{"compound": "polar orthorhombic (Pca21) HfO2 with Te on 6.25% of the cation sites", "system": "stress-free, one Hf30Te2O64 SQS, homogeneous ferroelectric reversal along the tetragonal-mediated path", "method": "r²SCAN+rVV10", "remark": "not checked against measurements; the tetragonal structure is distorted", "switching barrier [meV per formula unit]": 105.5, "energy of the reversed state relative to the start, with the dopants left in place [meV per formula unit]": 2.8, "spontaneous polarization (half the charge switched along c) [μC/cm²]": 49.7}